1. AgCuAs2Te2 (Pmn21): PBE+D3(BJ) volume 26.7 Å³ per atom